Simulation summary

r²SCAN gives NaAg2Y3F12 (P3) an EST(h⁺) of 1.45 eV and an ε_STH − ε_VBM of 3.27 eV.
r²SCAN gives Hf2Zn2GeSi(102) surface (Pmn21) a surface energy γ of 1.48 J m-2.
r2SCAN+rVV10 gives TaNbO4F2 (Pmmn) a ρ_calc of 5.24 g/cc and an energy of cohesion of 6.71 eV per atom.
r²SCAN gives Ca12Ga8Al3Si12AsN36(1-10) surface (P1) a surface energy γ of 1.74 J m-2.